Calculated properties

UPtGa (space group P$\bar{6}$2m) was studied in r2SCAN, where its Ga-site V$_{zz}$ equals -3.83 ×10²¹ V/m², its asymmetry parameter η of the Ga EFG tensor equals 0.75, its Ga quadrupolar coupling constant C$_Q$ (absolute value) equals 15.8 MHz and its maximum gallium nuclear quadrupole resonance (NQR) frequency equals 8.61 MHz.